Calculated properties

a Ge dangling bond (backed by three Ge) with added H near the interface of nitrided GeO2 on Ge(001) (in the germanium, 0.9 Å away from interface 1) was studied in r²SCAN (remark: one site in one model; this method missed its lab check), where its Ge-H bond length (charge state 0) equals 1.524 Å, its harmonic Ge-H stretch wavenumber (charge state 0) equals 2129 cm-1, its anharmonic Ge-H stretch wavenumber (charge state 0) equals 2056 cm-1, its harmonic Ge-D stretch wavenumber (charge state 0) equals 1516 cm-1 and its anharmonic Ge-D stretch wavenumber (charge state 0) equals 1479 cm-1.